Calculated properties

orthorhombic cadmium telluride(010) (Pbca, #61), film thickness 18.4 Å / HISS+SOC / ionization energy: 5.78 eV [experiment: CdTe (phase not stated): ionisation energy 5.78 eV (p-type, quoted as hole affinity)]
monoclinic Rb₂MnCu₂Te₄ (C2/m, #12) / PET-OMat-S (machine-learned potential) / minimum optical phonon frequency ω_min at the Γ point (imaginary modes negative): 30.09 cm^-1
cubic Ca₃Ir₄Sn₄(100) (I-43m, #217), film thickness 8.0 Å / SG4 / workfunction: 4.20 eV
trigonal Ga₃BN₃P(11-20) (P3m1, #156), film thickness 6.4 Å / HSE / surface energy σ: 1.44 J/m2